Computed values

With WC, we obtain for Co4HfZrSi4 [C2/m, monoclinic] (uniaxially strained by -0.75% along [001]) a density of states within about 0.2 eV of the Fermi level of 0.527 states/eV per atom.
Calculations on TaNbC2 [R-3m] with DFT-PBEsol yield a density of states within about 0.2 eV of the Fermi level of 0.336 states/eV per atom and a mean Fermi velocity of 7.664 10⁵ m/s.